Calculations on tetragonal Rh₄MnHf₅ in P4/mmm with PET-OMat-S (machine-learned potential) yield an elastic stiffness coefficient c44 of 55.91 GPa, a ν_VRH of 0.371, a longitudinal wave speed cL in a polycrystal of 4.272 km/s, a vt (polycrystal) of 1.935 km/s and an elastic Debye temperature θD of 252.5 K.
With MVS, we obtain for cubic VSr₂GeO₆ in Fm-3m a DOS within ~0.2 eV of EF of 0.449 states/eV per atom, a spin polarization around the Fermi energy of 100 % and a highest spin moment of any atom of 1.033 μ_B.